DFT results

Formula; Space group; System; Theory; Unit-cell parameter a [Å]; Unit-cell parameter c [Å]; Mean dopant-site bond length (CN = 4) [Å]; per-atom volume change ΔV/V_0 [%]
rhombohedral Al4C3; R-3m; Cd substituting for Al (site 2 of 2), 1 in 16; DFT (r2SCAN); 3.351; 25.35; 2.313; 2.715